Simulation summary

At the HSE06@PBE level, a sheet of Ga4S3Se shows a calculated smallest valence-to-conduction band gap at the same k-point of 3.231 eV.
According to PET-OMat-S (machine-learned potential), the potassium sodium nickel fluoride KNaNiF4 [Fmm2] (P = 2.5 GPa) has a volume of 13.9 A^3/atom.
At the HSE06@PBE level, a sheet of tin selenide SnSe (under an in-plane biaxial strain of -0.75%) shows an ionisation energy of 4.39 eV.
At the PBE0+D3(BJ)-ATM level, Mg2CdZn2Te5 [Imm2] (+1.5% biaxial strain in the (010) plane, other dimensions held) shows a calculated Eg of 2.77 eV.